Simulation summary

a-SiO2 (4.1 OH/nm²), reaction OH* + nPrCOOH → C4H7O2* + H2O (nPrCOOH = butanoic acid), A = 1.45 nm², P = 10 Pa by transition-state theory on r2SCAN+rVV10 (remark: this method missed its lab check on sticking probabilities; one patch of a glass that a learned potential made; the slab has a lower form) => log10 of the net rate per site in s⁻¹, ignoring competing reactions (150 °C) 0.3, log10 of the net rate per site in s⁻¹, ignoring competing reactions (250 °C) 0.4, log10 of the net rate per site in s⁻¹, ignoring competing reactions (350 °C) 0.0, log10 of the net rate per site in s⁻¹, ignoring competing reactions (450 °C) -0.2
a-InGaZnO4 at a low density of 5.24 g/cm³, O atom (neighbours Zn at 1.84 Å (which has 3 O), Ga at 1.86 Å (4 O), Zn at 1.90 Å (4 O); 3.05 Å from the defect) at an O vacancy (charge +2; the missing O was bonded to 2 Ga and 1 Zn; nearest metals Zn at 2.8 Å, Ga at 3.0 Å, Ga at 3.1 Å, Ga at 3.1 Å and Zn at 3.1 Å) by r2SCAN ΔSCF (remark: not checked against measurements; a learned potential made the glass; includes a lasting rearrangement of the glass; without the cell's charged background, about 0.2 eV higher per unit of positive charge) => core-level O 1s binding-energy shift (relative to its element's mean in the defect-free film) 0.71 eV